{"compound": "a-InGaZnO4 (6.9 OH/nm²)", "system": "O atom (in C6H14O2Ti; bonded to C and Ti; one of 2 alike) of the adsorbed product of the step O-H* + O-Ti(OiPr)3* → (O)2Ti(OiPr)2* + iPrOH (earlier: Ti(OiPr)4 binds at O-H and loses OiPr as iPrOH), coverage = 0.86/nm2", "method": "PBEsol ΔSCF on r2SCAN+rVV10 geometries", "remark": "its lab check passed, but had no case like this; one small patch, and a learned potential made the glass; the surface is metastable, as it has a lower form; the product may have lower forms", "core-level O 1s binding energy (from the vacuum level of the adsorbate-free surface, calibrated to one measured line) [eV]": 535.84, "core-level O 1s binding-energy shift (relative to the substrate's own line) [eV]": 1.20}
{"compound": "subsurface interstitial H under the Co/Si-terminated CoSi2(110) surface", "system": "the most weakly bound atom of an adsorbed layer of 9.9 H atoms/nm² (8 per cell), with the others left on the surface, most stable site 2.15 to 4.3 Å deep", "method": "rev-vdW-DF2", "largest displacement of a host atom (in the cell, from all its H atoms together) [Å]": 0.19, "strain energy of the host lattice (in the cell, from all its H atoms together) [eV]": 0.42}
{"compound": "amorphous CaMgSi2O6", "system": "reaction Si-O + NH3 → Si-NH2 + H-O of one molecule with one Si-O bond, lowest found in a search over such bonds", "method": "rev-vdW-DF2 on r2SCAN+rVV10 geometries", "remark": "barely checked against measurements; a learned potential made the glass; probably about 0.2 eV too low, to judge by coupled cluster on molecules; the search is unsure in glasses with a metal", "transition-state energy (relative to the free gas and the empty glass) [eV]": 1.15}
{"compound": "Ir (iridium)", "space_group": "Fm-3m", "system": "substitutional Sb on the Ir site at the 1/2⟨110⟩ edge dislocation, Burgers vector b = 1/2⟨110⟩, ξ = ⟨112⟩, glide on (111), linear defect density of 1 per 9.4 Å", "method": "DFT (PBEsol)", "distance from Sb to its nearest atom (at the core) [Å]": 2.56, "Löwdin charge of Sb (at the core) [e]": 0.12, "distance of its best site from the core's centre [Å]": 2.2, "excess Voronoi volume of its best site in the clean core [%]": 6.9}
{"compound": "NbC (niobium carbide)", "space_group": "Fm-3m", "system": "Pt dopant on a C site (PtC)", "method": "PBEsol on r2SCAN geometries", "remark": "not checked against measurements; the ideal crystal is unstable in this method", "solution energy (against bulk Pt and diamond) [eV]": 3.38}
{"compound": "reaction Ti(CH3)2Cp2(g) + NH3(g) → TiN(s) + 2 CpH(g) + CH3(g) + CH4(g)", "method": "optB88-vdW//rev-vdW-DF2", "remark": "this method missed its lab check, putting depositions too far uphill", "electronic reaction energy [eV]": -0.01, "reaction free energy with each gas at 1 bar (200 °C) [eV]": -1.68, "reaction free energy with each gas at 1 bar (300 °C) [eV]": -1.97, "reaction free energy with each gas at 1 bar (400 °C) [eV]": -2.26}
{"compound": "free-standing (-111) slab of monoclinic (P21/c) ZrO2 with 6 cation layers", "system": "with 2 H2O taken up on each face, doped with 1 Ge for Zr per 44 Å² cell, dopants in the middle layers", "method": "one-shot HSE06 on r2SCAN+rVV10 orbitals and geometries", "remark": "not checked against measurements", "solution energy (taking up rutile GeO2 and giving off monoclinic ZrO2) [eV per Ge]": 1.119}
{"compound": "AlAs (aluminum arsenide)", "space_group": "F-43m", "system": "Cu_Al at the Al core of the 30° Shockley partial dislocation, Burgers vector 1/6⟨112⟩, line along ⟨110⟩, glide plane (111), core structure: glide set, with its core atoms paired along the line, one defect per 16.1 Å of line", "method": "r2SCAN meta-GGA", "remark": "not checked against measurements", "transition level above the bulk valence band (+1/0, in the bulk) [eV]": 0.06, "transition level above the bulk valence band (0/-1, in the bulk) [eV]": 0.41, "transition level above the bulk valence band (-1/-2, in the bulk) [eV]": 0.95}
{"compound": "monoclinic zirconia", "system": "Ca–Cl complex (CaZr–ClO), charge -2, spin 1/2, on the O site with 3 Zr at a mean 2.09 Å, about C1 symmetry, nucleus: O with 4 Zr at 2.13 to 2.23 Å, 2.16 Å from the atom with the most spin", "method": "r2SCAN on HSE06 geometries", "remark": "in a test radical the isotropic part was over 25% off the all-electron value", "isotropic ¹⁷O hyperfine coupling a [MHz]": -2.40, "axial ¹⁷O hyperfine coupling b (A∥ = a + 2b) [MHz]": -2.73}
{"compound": "gas-phase protolysis SiH(N(CH3)2)3 + HCOOH → Si(N(CH3)2)3(OCHO) + H2", "method": "ωB97M-V//ωB97X-D3(BJ)", "remark": "this method missed its lab check on activation energies", "activation enthalpy at 298 K (from separated reactants, singlet path) [kJ/mol]": 105.2}
{"compound": "4H-SiC", "space_group": "P63mc", "system": "C on Si's site next to vanadium (V, which isn't a vacancy) on Si's site, 4H polytype, charge 0, spin 1/2, on the quasi-cubic site of Si and the quasi-cubic site of Si, about C1 symmetry, nucleus: V with 4 C at 1.96 to 1.99 Å, part of the defect and with the most spin", "method": "PBEsol on HSE06 geometries", "remark": "transition-metal guests' couplings missed their lab check; the orbital term is left out, and may be large", "isotropic ⁵¹V hyperfine coupling a [MHz]": -49.6, "axial ⁵¹V hyperfine coupling b (A∥ = a + 2b) [MHz]": 75.8}
{"compound": "hydroxylated α-Al2O3(0001), with 5.1 terminal OH and 5.1 bridging OH per nm²", "system": "surface Al atom (bonded to 3 O, and to Cl of the adsorbate; 1.7 Å below the adsorbate-free surface's top heavy atom) beside reacted SiH2Cl2 (split into ClH3OSi (with OH from the slab, with no bond to the surface) and Cl (on Al)), coverage 0.73 per nm²", "method": "HSE06 ΔSCF on r2SCAN+rVV10 geometries", "remark": "its lab check passed, but had no case like this; its calibration, in a metal, may not carry over; other products may be lower", "core-level Al 2p3/2 binding energy (from the vacuum level of the adsorbate-free surface, calibrated to one measured line) [eV]": 79.84}
{"compound": "H12Si108 model of a-Si:H with 10% H", "system": "reaction Si-Si + HCl → Si-Cl + H-Si of one molecule with one Si-Si bond, one site selected for a low TS, d(Si–Si) = 2.33 Å, neighbors: 4 Si (attacked atom), 4 Si (leaving atom), angles to the bond at the leaving atom = 89°, 111°, 134°", "method": "r2SCAN on r2SCAN+rVV10 geometries", "remark": "the same calculation in r2SCAN+rVV10 missed its lab check on reaction energies; a learned potential made the glass; some cells of the glass have a lower form", "reaction energy (from the free gas and the empty glass, negative if favourable) [eV]": 0.05}
{"compound": "interstitial Nb in amorphous W36Si14N50", "system": "relaxed from the largest voids, site-averaged", "method": "PBEsol on r2SCAN geometries", "remark": "the same calculation in r2SCAN missed its lab check; a learned potential made the glass; the electronic state varies in some hops; other atoms move most in some hops; single hops understate the barrier to diffusion", "barrier of the easiest single hop [eV]": 1.57, "solution energy at the easiest hop's saddle (against bulk Nb) [eV]": 0.36}
{"compound": "amorphous Ga-Zn mixed oxide with a molar Ga-to-Zn ratio of 2:1", "system": "O atom (bonded to 2 Ga and 1 Zn; 2.71 Å from the defect) at interstitial H (charge -1; as H on metal; nearest metals Ga at 1.5 Å, Ga at 2.6 Å, Ga at 2.8 Å, Ga at 3.1 Å and Zn at 3.1 Å)", "method": "HSE06 on r2SCAN geometries", "remark": "such values missed their lab check; a learned potential made the glass; usually not the lowest form at this charge; includes a lasting rearrangement of the glass", "quadrupole coupling C_Q of ¹⁷O [MHz]": 6.21}
{"compound": "cubic indium oxide", "system": "Au dopant on an In site (AuIn), In site type: 6 × O at mean 2.18 Å, spin polarization 0 μB at q = +2 and 1 μB at q = +1", "method": "HSE06 hybrid DFT", "remark": "one charge is never the lowest (negative U); such energies were too low in their lab check", "vertical photoionization energy (electron release from charge +1) [eV]": 2.46}
{"compound": "AlN(10-10) with all top-layer Al and N atoms singly terminated by OH and H, respectively", "system": "etch step *NH + HI(g) → I (held as an anion, near the surface but with no covalent bond to it) + *NH-H (HI splitting its H-I bond), supercell cross-section 0.93 nm²", "method": "HSE06-D3(BJ)//r2SCAN+rVV10", "remark": "the surface is metastable, as it has a lower form", "calculated gap of the thin slab with its surface states (before the step) [eV]": 5.85, "highest occupied level of the slab (before the step, relative to vacuum) [eV]": -7.55, "lowest unoccupied level of the slab (before the step, relative to vacuum) [eV]": -1.69}
{"compound": "gas-phase reaction RhH2F4 + H2 → RhH3F3 + HF", "method": "PBE0-D3(BJ)//ωB97X-D3(BJ)", "remark": "the same calculation in ωB97M-V missed its lab check on transition metals' reaction enthalpies; a species has a lower, rearranged form; a species is a high-lying quartet, not what would really form", "reaction enthalpy at 298 K [kJ/mol]": -144.7}
{"compound": "Al/V co-substituted anatase TiO2 with 1 Al and 1 V on the Ti sublattice per 16 f.u.", "system": "lowest in energy of the configurations tested, no applied stress, space group Pm", "method": "r2SCAN+rVV10", "remark": "not checked against measurements", "largest displacement of O from its ideal site [Å]": 0.14}
{"compound": "Mg at the coincidence interface of Ru(0001) with N-terminated WC-type TaN(0001)", "system": "one solute atom per 1.01 nm², matched at 16:13 surface cells, rotated by 13.9°, TaN strained by 2.2% and 2.2%", "method": "RPBE", "remark": "the same calculation in r2SCAN missed its lab check; an idealized interface, with no sites tried inside the TaN; the fracture surfaces are metastable", "Rice-Wang change in the work of separation per solute atom (negative if embrittling) (solute on the TaN fracture surface) [eV]": -0.39}
{"compound": "t-ZrO2:Ho (P42/nmc) with 18.8% Ho on the cation sublattice and 4.69% charge-compensating V_O on the O sublattice", "system": "fully relaxed, single Zr26Ho6O61 SQS", "method": "HSE06 on r2SCAN+rVV10 geometries", "remark": "not checked against measurements; nearer to cubic than to tetragonal; 4f levels left out", "calculated band gap (counting any defect levels) [eV]": 5.41}
{"compound": "C11b WSi2 with Mg substituted on Si sites at the (114)[1-10] symmetric tilt grain boundary", "system": "solute swapped for a Si atom 3.0 Å from the plane of the boundary, one per 0.82 nm² of boundary area", "method": "r2SCAN meta-GGA", "remark": "not checked against measurements", "segregation energy from a substitutional site in bulk WSi2 (negative if bound) [eV]": 0.24}
{"compound": "amorphous In-Ga mixed oxide with a molar In-to-Ga ratio of 2:1", "system": "O atom (of a hydroxyl; neighbours In at 2.18 Å (which has 5 O), In at 2.18 Å (6 O); H at 0.968 Å; 0.97 Å from the defect) at interstitial H (charge -1; as a hydroxyl; nearest metals In at 2.5 Å, In at 2.6 Å, In at 2.7 Å, Ga at 2.8 Å and Ga at 3.1 Å)", "method": "r2SCAN ΔSCF", "remark": "a learned potential made the glass; metals trap two of the electrons, and in HSE06 such forms are almost never as stable as charge +1; includes a lasting rearrangement of the glass; without the cell's charged background, about 0.2 eV higher per unit of positive charge", "core-level O 1s binding-energy shift (relative to its element's mean in the defect-free film) [eV]": 1.42}
{"compound": "Zn4SeS3", "space_group": "P-43m", "system": "Mo dopant on a Zn site (MoZn), chemically ordered alloy, elemental reservoirs (Δμi = 0 for all species)", "method": "r2SCAN with HSE06 band edges", "remark": "not checked against measurements", "formation energy with Fermi level in mid gap [eV]": 3.02, "most stable charge with Fermi level in mid gap [e]": 1}
{"compound": "Sr/W co-doped tetragonal HfO2 (P42/nmc) with 3.12% Sr and 3.12% W on the cation sites", "system": "fully relaxed, single Hf30SrWO64 SQS", "method": "r2SCAN+rVV10", "remark": "this method missed its lab check; the tetragonal cell is distorted, and is tetragonal only on average; linear only in small fields", "mean static permittivity (at fixed strain)": 42.2, "lowest principal static permittivity (at fixed strain)": 20.4, "middle principal static permittivity (at fixed strain)": 41.1, "highest principal static permittivity (at fixed strain)": 65.1}
{"compound": "amorphous In-Ga mixed oxide with a molar In-to-Ga ratio of 1:5", "system": "O atom (bonded to 3 Ga; 2.62 Å from the defect) at interstitial H (charge -1; as a hydroxyl; nearest metals Ga at 2.3 Å, Ga at 2.5 Å, Ga at 2.6 Å, Ga at 2.7 Å and Ga at 2.7 Å)", "method": "r2SCAN meta-GGA", "remark": "such values missed their lab check; a learned potential made the glass; metals trap two of the electrons, and in HSE06 such forms are almost never as stable as charge +1; includes a lasting rearrangement of the glass", "quadrupole coupling C_Q of ¹⁷O [MHz]": 7.38, "field-gradient asymmetry η": 0.20}
{"compound": "the aqueous cleavage of the Ga-N bond of Ga(OH)F(H2O)-NHGa(OH)2(H2O) (a cluster model of GaN) by water", "system": "3 further explicit waters, in pure water, hydrolysis", "method": "B3LYP-D4/C-PCM", "remark": "this method missed its lab check; the metal has fewer neighbors than in many solids, so may react far more easily than its film; the metal may hold too few waters; ωB97M-V's barriers on metals are below measured ones; forms with a further bridge, which can be much lower, were left out", "Gibbs energy rise at 25 °C (between the two points that set ωB97M-V's barrier) [kJ/mol]": 62.4}
{"compound": "amorphous multicomponent oxide with In, Ga and Zn cations in a mole ratio of 10:1:1", "system": "13 O atoms (those within 4 Å of the defect) at an O vacancy (charge +2; the missing O was bonded to 2 In and 1 Zn; nearest metals Zn at 1.9 Å, In at 2.2 Å, In at 2.3 Å, In at 3.2 Å and In at 3.5 Å)", "method": "r2SCAN meta-GGA", "remark": "not checked against measurements; a learned potential made the glass; without the cell's charged background, about 0.2 eV higher per unit of positive charge", "mean initial-state O 1s binding-energy shift (relative to the same atoms without the defect) [eV]": 0.29}
{"compound": "Mo/o-Hf0.5Zr0.5O2/Mo stack in short circuit ((001)-oriented Pca2_1 film, (110)-oriented metal)", "system": "8 cation planes thick, ordered alloy, bcc Mo strained to fit the film, abrupt single-domain model, polarization counted from cubic fluorite, polarized from bottom to top, with one added H atom in the top electrode, one per 79 Å², neutral cell", "method": "r2SCAN+rVV10", "remark": "not checked against measurements", "formation energy of the added H (relative to H2 at 0 K, uncorrected) [eV]": 0.33, "number of electrons that the defect gives the bottom electrode's own atoms (Bader)": -0.02, "number of electrons that the defect gives the top electrode's own atoms (Bader)": -0.53, "Bader charge of the added H [e]": -0.48, "depth of the added H past the electrode's first metal plane [Å]": 1.53}
{"compound": "substitutional Mo on the Al site at the Σ5 (310)[001] symmetric tilt grain boundary in L1₂-ordered Al3Sc", "system": "solute concentration at the boundary of 1 atom/1.06 nm²", "method": "DFT (PBEsol)", "remark": "not checked against measurements", "segregation energy from a substitutional site in bulk Al3Sc (negative if bound) (most stable site) [eV]": -1.48}
{"compound": "WC (tungsten carbide)", "space_group": "P-6m2", "system": "isostructural with WC, [1-100] shear on (0001), isotropic pressure held at 4 GPa, remaining stresses relaxed, stress and strain in excess of their hydrostatic values", "method": "DFT (PBEsol)", "true shear stress (at 17.5% shear strain) [GPa]": 37.6, "true shear stress (at 21% shear strain) [GPa]": 33.9}
{"compound": "ReOF4 → ReOF3 + F (gas phase)", "method": "CCSD(T)//ωB97X-D3(BJ)", "remark": "not checked against measurements; some of this molecule's thresholds have a large triples correction", "bond dissociation energy at 0 K [eV]": 4.68}